Calculated properties

Calculations on ilmenite-type MgGeO3 (No. 148) with r²SCAN yield a lattice constant a of 4.945 Å, a lattice constant c of 13.73 Å, a density of 4.967 g/cm³, a mean distance to the nearest neighbour of 1.897 Å, a shortest distance from Mg to its first shell of neighbours of 2.017 Å and a longest distance from Mg to its first shell of neighbours of 2.169 Å. When it is measured, a = 4.936, c = 13.76 Å (ilmenite) and the density is 4.97 g/cm³ (ilmenite).